Calculated properties

In experiments on Al2Y (Fd-3m), the formation enthalpy is -151 kJ/mol (298 K). According to r²SCAN, Al2Y (I4/mmm) has an energy of formation of -0.27 eV per atom. At the r2SCAN+SOC level, Pb3HgS4 (P4/mmm) shows an energy of formation of -0.42 eV per atom. According to HSE, BaWS4 (I41/a, No. 88) has a calculated smallest direct gap of 2.407 eV. According to r²SCAN, YTaAs (I4/mmm, No. 139) has a lattice constant a of 3.992 Å, a lattice constant c of 15.36 Å, a density of 9.358 g/cm³, a mean distance to the nearest neighbour of 2.832 Å, a shortest distance from Y to its first shell of neighbours of 2.916 Å and a longest distance from Y to its first shell of neighbours of 3.047 Å. At the HSE level, Cs2SiCl6 (Fm-3m) shows a volume of 31.4 Å³ per atom. At the HSE level, Ti3Au2Ga (P4/mmm, No. 123) shows a density of states within about 0.2 eV of the Fermi level of 0.812 states/eV per atom. At the DFT-LDA level, CuPd (P-6m2, No. 187) shows a density of states within about 0.2 eV of the Fermi level of 0.463 states/eV per atom and a mean Fermi velocity of 6.371 10⁵ m/s. According to PET-OMat-S (machine-learned potential), CsRb3Sr2Ca2As4 (Fmm2) (at 1 GPa) has a volume of 36.8 Å³ per atom.